Compound; Symmetry; System; Theory; Heat of formation [eV per atom]; lab value
Ni₄CoFe; No. 47; -; r2SCAN meta-GGA; -0.05; -
ScBiSe₃; No. 194; -; r2SCAN+rVV10; -1.06; -
ZrZnBi2; P2/m; -; r2SCAN+rVV10; -0.26; -
SrSc2IrO6; R3; -; r2SCAN meta-GGA; -2.77; -
VO₅P; No. 40; -; r2SCAN meta-GGA; -2.39; VO5P (phase not stated): formation enthalpy = -1658.5 kJ/mol, or -2.4556 eV/atom (298 K)
Ti₄InN₅; No. 166; -; r2SCAN meta-GGA; -1.55; -
Ga₃CoV₄; No. 115; -; r2SCAN meta-GGA; -0.22; -
Co₂AgO₄; No. 12; -; HSE06 hybrid DFT; -0.89; -
NbAlMg₂O₆; No. 146; -; r2SCAN meta-GGA; -3.02; -
AlBiO₃; No. 54; -; r2SCAN meta-GGA; -2.28; -
Ag4CoS3; Pc; no spin; r2SCAN+rVV10; -0.21; -
SnAg₆Co; No. 59; -; r2SCAN meta-GGA; 0.04; -
Ir₃Fe₂Ti; No. 164; -; r2SCAN meta-GGA; -0.42; -
MnSb₃; No. 204; -; r2SCAN meta-GGA; -0.06; -
Ru₂Cu₂O₅; No. 12; -; r2SCAN meta-GGA; -0.87; -
Al₃Fe₂Mn₃; No. 193; -; r2SCAN meta-GGA; -0.19; -
FeOs₂Ge; No. 225; -; r2SCAN meta-GGA; 0.14; -
VAsO₄F; No. 33; -; r2SCAN+U+rVV10; -1.97; -
SnGaCa₂N₃; No. 2; -; r2SCAN meta-GGA; -0.72; -
Zn₄PF₅; No. 140; -; r2SCAN+rVV10; -1.85; -
Mo₃TiZrHf; No. 187; -; r2SCAN meta-GGA; -0.13; -
Zr₃Se₅; No. 2; without spin polarization; r2SCAN+rVV10; -1.60; -
RhBO₃; No. 167; -; r2SCAN+rVV10; -1.81; -
CaSc2O4; C2/m; -; r2SCAN meta-GGA; -3.62; -
ZnRbSb; No. 194; -; r2SCAN+rVV10; -0.49; -
Hg2O; Cmcm; -; r2SCAN+rVV10; -0.24; -
Li₂O; No. 194; -; r2SCAN meta-GGA; -1.79; Li2O (cubic, Fm-3m): formation enthalpy = -597.9 kJ/mol (298.15 K)
SrZnSn2; P21/m; -; r2SCAN meta-GGA; -0.46; -
Ta3N4; I-4m2; -; r2SCAN meta-GGA; -1.26; -
Mg₅CBi₂; No. 12; -; r2SCAN+rVV10; -0.11; -
Mo₂SiO₆; No. 12; -; r2SCAN meta-GGA; -2.06; -
CoGeS3; P42/mnm; -; r2SCAN meta-GGA; -0.43; -